Simulation summary

O vacancy close to the Si(001)/HfSiO4 interface, 2.7 Å into the amorphous HfSiO4 from interface 1, the upper (001) face of Si against HfSiO4, total charge 0, reaction: the O vacancy + H2 → 2 H on its cations / r2SCAN (remark: one path at one site in one model; the end differs between HSE06 and r2SCAN; only H's modes are counted; not checked against measurements) / ΔZPE of the forward barrier for H: -0.047 eV / forward-barrier shift from zero-point motion with deuterium: -0.033 eV / ZPE correction to the reverse activation energy (H): -0.111 eV / zero-point correction to the reverse barrier with deuterium: -0.079 eV / zero-point energy of the products minus that of the reactants, with hydrogen: 0.064 eV / reaction-energy shift from zero-point motion for ²H: 0.046 eV
vacant O site near the amorphous Al2O3/monolayer MoS2 interface, 2.1 Å into the amorphous Al2O3 from interface 1, total charge +1, reaction: H in the O vacancy → the vacancy + H on a nearby anion / r²SCAN+rVV10 (remark: one path at one site in one model; an end point may not be fully relaxed; may include a change elsewhere in the stack; the path dips below its start; only H's modes are counted; not checked against measurements) / ΔZPE of the forward barrier for H: -0.036 eV / forward-barrier shift from zero-point motion with deuterium: -0.026 eV / ZPE correction to the reverse activation energy (H): -0.150 eV / zero-point correction to the reverse barrier with deuterium: -0.106 eV / zero-point energy of the products minus that of the reactants, with hydrogen: 0.114 eV / reaction-energy shift from zero-point motion for ²H: 0.081 eV
O vacancy near the interface of SiO2 on Si0.25Ge0.75(001) at its own lattice constant, 1.4 Å into the amorphous SiO2 from interface 1, total charge 0, reaction: Si-Si + H2 → Si-H + H-Si / r2SCAN (remark: one path at one site in one model; the reactants have a lower arrangement; the products have a lower arrangement; only H's modes are counted; not checked against measurements) / ΔZPE of the forward barrier for H: 0.018 eV / forward-barrier shift from zero-point motion with deuterium: 0.012 eV / ZPE correction to the reverse activation energy (H): -0.100 eV / zero-point correction to the reverse barrier with deuterium: -0.071 eV / zero-point energy of the products minus that of the reactants, with hydrogen: 0.117 eV / reaction-energy shift from zero-point motion for ²H: 0.083 eV
threefold-coordinated C atom with one dangling bond and three Si neighbours, near the interface between SiO2 and the polar (0001) and (000-1) faces of 4H-SiC (model no. 3), 0.8 Å into the 4H-SiC from interface 2, the C face, (000-1), of 4H-SiC against SiO2, total charge 0, reaction: C• + H2 → C-H + H / r2SCAN (remark: one path at one site in one model; only H's modes are counted; the same calculation in HSE06 missed its lab check) / ΔZPE of the forward barrier for H: -0.114 eV / forward-barrier shift from zero-point motion with deuterium: -0.081 eV / ZPE correction to the reverse activation energy (H): -0.075 eV / zero-point correction to the reverse barrier with deuterium: -0.053 eV / zero-point energy of the products minus that of the reactants, with hydrogen: -0.039 eV / reaction-energy shift from zero-point motion for ²H: -0.028 eV
Si dangling bond (Ge, O, Si back bonds) near the interface in HfO2/SiO2/Si0.75Ge0.25(001) strained to match Si, 0.6 Å into the Si0.75Ge0.25 from interface 1, the upper (001) face of Si0.75Ge0.25 against SiO2, total charge +1, reaction: Si-H → bare Si + H on a nearby anion / r2SCAN (remark: one path at one site in one model; the end is hardly a minimum; only H's modes are counted, with one too many at the saddle; the same calculation in HSE06 missed its lab check) / ΔZPE of the forward barrier for H: -0.029 eV / forward-barrier shift from zero-point motion with deuterium: -0.020 eV / ZPE correction to the reverse activation energy (H): -0.041 eV / zero-point correction to the reverse barrier with deuterium: -0.029 eV / zero-point energy of the products minus that of the reactants, with hydrogen: 0.012 eV / reaction-energy shift from zero-point motion for ²H: 0.009 eV
near-interface Ge dangling-bond defect backed by one Ge and two Si at SiO2 on relaxed Si0.5Ge0.5(001), 0.9 Å into the Si0.5Ge0.5 from interface 1, total charge 0, reaction: Ge-H + H2O → Ge-OH + H2 / r2SCAN (remark: one path at one site in one model; only H's modes are counted; not checked against measurements) / ΔZPE of the forward barrier for H: -0.182 eV / forward-barrier shift from zero-point motion with deuterium: -0.129 eV / ZPE correction to the reverse activation energy (H): -0.097 eV / zero-point correction to the reverse barrier with deuterium: -0.069 eV / zero-point energy of the products minus that of the reactants, with hydrogen: -0.084 eV / reaction-energy shift from zero-point motion for ²H: -0.060 eV
dangling bond of N3≡Ga• type near the SiO2 interface with both polar faces of Al0.25Ga0.75N, 0.6 Å into the Al0.25Ga0.75N from interface 1, the metal face, (0001), of Al0.25Ga0.75N against SiO2, total charge 0, reaction: Ga-H → bare Ga + H on a nearby anion / r2SCAN (remark: one path at one site in one model; the end is hardly a minimum; the products have a lower arrangement; only H's modes are counted, with one too many at the saddle; not checked against measurements) / ΔZPE of the forward barrier for H: -0.028 eV / forward-barrier shift from zero-point motion with deuterium: -0.020 eV / ZPE correction to the reverse activation energy (H): -0.081 eV / zero-point correction to the reverse barrier with deuterium: -0.057 eV / zero-point energy of the products minus that of the reactants, with hydrogen: 0.054 eV / reaction-energy shift from zero-point motion for ²H: 0.038 eV
Si2=N• dangling bond near the Si2N2O/Si(001) interface, 3.2 Å into the amorphous Si2N2O from interface 2, total charge 0, reaction: N• + H2 → N-H + H / r2SCAN (remark: one path at one site in one model; only one step of a longer route, starting from an intermediate; only H's modes are counted; not checked against measurements) / ΔZPE of the forward barrier for H: -0.106 eV / forward-barrier shift from zero-point motion with deuterium: -0.075 eV / ZPE correction to the reverse activation energy (H): -0.049 eV / zero-point correction to the reverse barrier with deuterium: -0.035 eV / zero-point energy of the products minus that of the reactants, with hydrogen: -0.057 eV / reaction-energy shift from zero-point motion for ²H: -0.040 eV
vacant N site near the boundary between HfO2 and GaN(0001), 0.9 Å into the GaN from interface 2, the N face, (000-1), of GaN against HfO2, total charge +2, reaction: H in the N vacancy → the vacancy + H on a nearby anion / r2SCAN (remark: one path at one site in one model; the products have a lower arrangement; only H's modes are counted; not checked against measurements) / ΔZPE of the forward barrier for H: -0.056 eV / forward-barrier shift from zero-point motion with deuterium: -0.040 eV / ZPE correction to the reverse activation energy (H): -0.186 eV / zero-point correction to the reverse barrier with deuterium: -0.131 eV / zero-point energy of the products minus that of the reactants, with hydrogen: 0.129 eV / reaction-energy shift from zero-point motion for ²H: 0.092 eV
V_O near the interface of orthorhombic HfO2 with its (100) face on amorphous Al2O3, 0.0 Å into the amorphous Al2O3 from interface 1, total charge +1, reaction: H in the O vacancy → the vacancy + H on a nearby anion / r2SCAN (remark: one path at one site in one model; the products have a lower arrangement; only H's modes are counted; not checked against measurements) / ΔZPE of the forward barrier for H: -0.070 eV / forward-barrier shift from zero-point motion with deuterium: -0.050 eV / ZPE correction to the reverse activation energy (H): -0.125 eV / zero-point correction to the reverse barrier with deuterium: -0.088 eV / zero-point energy of the products minus that of the reactants, with hydrogen: 0.054 eV / reaction-energy shift from zero-point motion for ²H: 0.038 eV